The reaction Hf(acac)3* + F* → Hf vacancy + HfF(acac)3(g) at a top Hf atom (originally bonded to 6 F) on HfOF₂ in amorphous form (1.39 nm² cell) was studied in ωB97M-V//r2SCAN+rVV10 (remark: not checked against measurements; a state may be metastable; crowded by its periodic images; one site of one small amorphous model), where its desorption energy (E_des) of the etch product equals 4.09 eV.
polar orthorhombic (Pca21) Hf0.5Zr0.5O2 with N on 3.12% of the anion sites and compensating vacancies on 1.56% of the O sites ((111) film at +2% biaxial strain, one quasi-random Hf16Zr16O61N2 cell, single domain, axis 1 the long one and 3 along the polarization as counted from fluorite) was studied in DFT-PBEsol (remark: not checked against measurements), where its stiffness coefficient C44 equals 76 GPa, its stiffness coefficient C55 equals 65 GPa and its stiffness coefficient C66 equals 101 GPa.
Within DFT-r2SCAN, an O atom (bonded to 3 Ga; 3.88 Å from the defect) at an O vacancy with one H 2.1 Å away (charge -1; as H on metal; the missing O was bonded to 3 Ga; the metals nearest to the vacant site are Ga at 1.4 Å, Ga at 1.6 Å, Ga at 2.2 Å, Ga at 3.2 Å and Ga at 3.6 Å) in amorphous Ga2O3 (remark: such values missed their lab check; a learned potential made the glass; metals trap two of the electrons) is found to have a C_Q(¹⁷O) of 6.21 MHz and an electric field gradient asymmetry parameter of 0.15.
H at an interstitial site in amorphous In-Ga-Zn oxide (In:Ga:Zn = 1:2:1 at. ratio) (171-atom sample no. 3, Fermi level at the conduction band minimum, against ½H2) was studied in DD-PBE0 (remark: a learned potential made the glass; the activation energy is too high, to judge by measurements), where its E_form,min + E_mig (long-range), charge +1 equals 0.94 eV.